{"compound": "HgCu2SiSeS3", "space_group": "Pmn21, No. 31", "method": "r²SCANh", "calculated least direct gap [eV]": 1.32, "calculated band gap with spin-orbit coupling [eV]": 1.32, "density [g/cm³]": 5.52, "energy above competing phases [meV/atom]": 24}
{"compound": "InMg2CuSe4", "space_group": "Cm, No. 8", "method": "HSE06 hybrid DFT", "calculated least direct gap [eV]": 1.04, "calculated band gap with spin-orbit coupling [eV]": 1.02, "density [g/cm³]": 4.39, "energy above competing phases [meV/atom]": 28}
{"compound": "LiMg2GaSe4", "space_group": "I-42m", "method": "r²SCAN+rVV10", "calculated least direct gap [eV]": 2.97}
{"compound": "Sc2CdSe4", "space_group": "Fd-3m, No. 227", "method": "HSE06 hybrid DFT", "calculated least direct gap [eV]": 1.37, "calculated band gap with spin-orbit coupling [eV]": 1.22}
{"compound": "Bi2Ba2O5", "space_group": "P21/c, No. 14", "method": "HSE06 hybrid DFT", "calculated least direct gap [eV]": 3.00}
{"compound": "RhAgK2Cl6", "space_group": "P-3m1, No. 164", "method": "HSE06 hybrid DFT", "calculated least direct gap [eV]": 2.92, "calculated band gap with spin-orbit coupling [eV]": 2.82}
{"compound": "CaSrBaP2", "space_group": "Cmc21, No. 36", "method": "r²SCAN+rVV10", "calculated least direct gap [eV]": 1.37}
{"compound": "GaTeCl", "space_group": "Pnnm, No. 58", "method": "HSE06 hybrid DFT", "calculated least direct gap [eV]": 2.97}